First-principles data

Calculations on P21/c HfO2 with 3.12% of the cations replaced by Sr, charge-balanced by O vacancies at 1.56% site concentration (-3% biaxial strain relative to the polar phase's (001) plane, lowest-energy orientation for this phase, one Hf31SrO63 SQS cell) with r²SCAN+rVV10 yield a mean Bader charge on Sr atoms of 1.58 e, a mean Bader charge on Hf atoms of 2.70 e and a mean Bader charge on O atoms of -1.36 e. Calculations on the tetragonal (P42/nmc) phase of Hf0.5Zr0.5O2 doped with Sr on 3.12% of cation sites, with 1.56% of the O sites vacant for charge compensation (-3% biaxial strain relative to the polar phase's (001) plane, lowest-energy orientation for this phase, one Zr16Hf15SrO63 SQS cell) with r²SCAN+rVV10 yield a mean Bader charge on Sr atoms of 1.59 e, a mean Bader charge on Hf atoms of 2.72 e, a mean Bader charge on Zr atoms of 2.69 e and a mean Bader charge on O atoms of -1.36 e.